Simulation summary

compound & case & theory & desorption percentage [%] \\
\hline
STF-type SiO2 at 309 K and 1 bar & 10% SF6 in N2, emptied to 0.02 bar & PBE-D4 & 0.407 \\